Calculations on a neutral Pd-on-Ge antisite in Ca3PdGa3Ge2 (space group P31m) (54-atom cell) with r2SCAN+D3(BJ)-ATM yield a near-Fermi-level density of states (DOS, window half-width ≈ 0.4 eV) of 0.317 states/eV per atom.

With r²SCAN, we obtain for neutral antisite aluminum on the silicon sublattice in Al3C4Si2Ti3 (space group P-3m1, trigonal) (48-atom cell) (remark: doubtful: the cells may differ in a second way, such as a distortion that only some of them made, so their differences needn't come from the stated change) a near-Fermi-level density of states (DOS, window half-width ≈ 0.4 eV) of 0.251 states/eV per atom.

With r²SCAN, we obtain for the (001) surface of Pb2SO4F2 (space group C2/c) (8.2 Å film) a surface energy of 0.31 J m-2.

With LDA, we obtain for a two-dimensional (2D) nanosheet of HfS3Se3Zr2 (space group R3, rhombohedral) (3 layers) (remark: doubtful) an ionization potential of 6.09 eV.

Calculations on neutral lithium in an interstitial position in NbSe5Te3W3 (space group P3m1, trigonal) (36-atom cell) with v2-sregTM yield a near-Fermi-level density of states (DOS, window half-width ≈ 0.4 eV) of 0.329 states/eV per atom.

Calculations on BaCu2Mg (space group R-3m, rhombohedral) with optB88-vdW yield a near-Fermi-level density of states (DOS, window half-width ≈ 0.4 eV) of 0.524 states/eV per atom.

Calculations on a neutral sulfur vacancy defect in Ba3ClInS4 (space group I4/mcm, tetragonal) (36-atom cell) with HSE06 yield a calculated largest eigenvalue gap in the neighborhood of the Fermi level of 2.870 eV and a calculated gap between the highest occupied and lowest unoccupied levels of 2.870 eV.

With HSE06, we obtain for MnNaO4Rb2(010) (space group P21/m, monoclinic) (8.9 Å film) an electron affinity of 2.15 eV.

With BLYP, we obtain for CuHfZn(10-10) (space group P-62m, hexagonal) (17.5 Å film) (remark: doubtful: it includes the strain energy of another functional's geometry) a surface energy of 1.90 J m-2.

Calculations on C3HfZr2(001) (space group I4/mmm, tetragonal) (13.9 Å film) with HSE06 (remark: doubtful: it includes the strain energy of another functional's geometry) yield a surface energy of 1.69 J m-2.

With HSE06, we obtain for InS4Sc2 (space group I41/amd, tetragonal) a near-Fermi-level density of states (DOS, window half-width ≈ 0.4 eV) of 0.288 states/eV per atom.

Calculations on As2LaNi(100) (space group P4/nmm, tetragonal) (9.9 Å film) with HSE12 yield a work function φ of 3.89 eV.

With MS-B86bl, we obtain for L12 ytterbium trialuminide(111) (9.7 Å film) (remark: doubtful: it includes the strain energy of another functional's geometry) a surface energy of 1.06 J m-2.

With PET-OMat-S (machine-learned potential), we obtain for Zr3FeCu (space group C2/m) (remark: doubtful) a ΔEf of -0.12 eV/atom.

Calculations on As2CuY2 (space group P63/mmc, hexagonal) with r²SCAN yield a volume of 21.0 Å³/atom.

Calculations on the (11-20) surface of BaZn2Sb2 (space group P-3m1) (9.1 Å film) with HSE06 (remark: doubtful: it includes the strain energy of another functional's geometry) yield a surface energy of 0.39 J m-2.

Calculations on Au2C3SeS2 (space group P-1) with PBEsol+D3(BJ) (remark: doubtful: it includes the strain energy of another functional's geometry) yield a ΔEf of 0.29 eV/atom.

Calculations on Ge2Nb2Ta(101) (space group P4/mbm, tetragonal) (9.4 Å film) with r2SCAN+SOC (remark: doubtful: it includes the strain energy of another functional's geometry) yield a surface energy of 2.16 J m-2.

With r2SCAN+SOC, we obtain for a sheet of Zr4S5SeTe2 (space group Pm) (2 layers) (remark: doubtful) an electron affinity of 5.17 eV.

With optPBE-vdW, we obtain for the (100) surface of ZrRuAl (space group Cmcm) (8.2 Å film) a near-Fermi-level density of states (DOS, window half-width ≈ 0.2 eV) of 0.625 states/eV per atom.

With r²SCAN, we obtain for AuCa2CdZn4 (space group Pm, monoclinic) a near-Fermi-level density of states (DOS, window half-width ≈ 0.4 eV) of 0.493 states/eV per atom and an E_mix (ref. CaAuZn2 and CaCdZn2, both Cmcm) of 15.31 meV atom⁻¹.

Calculations on vacancy-ordered double perovskite rubidium hexabromopalladate(IV) with HSE06 yield a calculated direct band gap of 1.652 eV.

Calculations on a neutral S vacancy (site 2 of 3) in 6H-ZnS (space group P63mc) (36-atom cell, Zn-rich) with PBEsol yield a defect formation energy of 2.01 eV.

Calculations on Al2Co7NiSc2 (space group Pm, monoclinic) (far pair) with optPBE-vdW yield a near-Fermi-level density of states (DOS, window half-width ≈ 0.4 eV) of 1.179 states/eV per atom, a spin polarization near the Fermi level of -40.84 %, a total magnetization of the cell of 12.24 Bohr magnetons and a largest local spin magnetic moment μ_spin of 1.026 Bohr magnetons.